formula  symmetry  functional  DOS within ~0.2 eV of EF [states/eV per atom]
CaAlNi₄  F-43m  HSE06 hybrid DFT  0.457